We ran r²SCAN on LaNiRhGaP (P4/nmm) and found that its unscreened Drude plasma energy is 3.76 eV, its smallest principal value of unscreened ħω_p is 3.21 eV, its lowest bulk plasmon energy is 14.99 eV, its −ε_1/ε_2 at 633 nm is 0.08, its solar absorptance α_s (opaque) is 45 % and its luminous transmittance T_lum for a 10 nm thin film is 32 %.
When La2AuAl3 (P6_3/mmc) is calculated with r²SCAN, the unscreened Drude plasma energy is 3.42 eV, the smallest principal value of unscreened ħω_p is 2.92 eV, the lowest bulk plasmon energy is 12.98 eV, the −ε_1/ε_2 at 633 nm is 0.10, the solar absorptance α_s (opaque) is 38 % and the luminous transmittance T_lum for a 10 nm thin film is 19 %.
We ran r²SCAN on LaAgGa (Imm2) and found that its unscreened Drude plasma energy is 2.62 eV, its smallest principal value of unscreened ħω_p is 2.43 eV, its lowest bulk plasmon energy is 12.19 eV, its −ε_1/ε_2 at 633 nm is 0.12, its solar absorptance α_s (opaque) is 43 % and its luminous transmittance T_lum for a 10 nm thin film is 23 %.
When Y7Pt2Se2 (Imm2) is calculated with r²SCAN, the unscreened Drude plasma energy is 2.03 eV, the smallest principal value of unscreened ħω_p is 0.83 eV, the lowest bulk plasmon energy is 14.21 eV, the solar absorptance α_s (opaque) is 52 %, the luminous transmittance T_lum for a 10 nm thin film is 40 % and the width of the photon-energy range with hyperbolic dispersion is 0.00 eV.
We ran r²SCAN on NiPt4Al (Cmmm) and found that its unscreened Drude plasma energy is 5.67 eV, its smallest principal value of unscreened ħω_p is 4.50 eV, its lowest bulk plasmon energy is 16.58 eV, its −ε_1/ε_2 at 633 nm is 0.43, its solar absorptance α_s (opaque) is 31 % and its luminous transmittance T_lum for a 10 nm thin film is 18 %.
When Y2Ir12Si7 (P-3) is calculated with r²SCAN, the unscreened Drude plasma energy is 2.07 eV, the smallest principal value of unscreened ħω_p is 1.75 eV, the lowest bulk plasmon energy is 22.37 eV, the solar absorptance α_s (opaque) is 46 %, the luminous transmittance T_lum for a 10 nm thin film is 20 % and the width of the photon-energy range with hyperbolic dispersion is 0.00 eV.
We ran r²SCAN on Mg4InGa (P4/mmm) and found that its unscreened Drude plasma energy is 5.39 eV, its smallest principal value of unscreened ħω_p is 5.00 eV, its lowest bulk plasmon energy is 1.69 eV, its width of the transparent region above the plasmon frequency is 0.00 eV, its solar absorptance α_s (opaque) is 36 % and its luminous transmittance T_lum for a 10 nm thin film is 16 %.
We ran r²SCAN on TiVMoIr (F-43m) and found that its unscreened Drude plasma energy is 2.89 eV, its lowest bulk plasmon energy is 13.94 eV, its −ε_1/ε_2 at 633 nm is 0.08, its solar absorptance α_s (opaque) is 35 %, its luminous transmittance T_lum for a 10 nm thin film is 12 % and its ⟨ε_2^inter⟩ (800–2500 nm) is 56.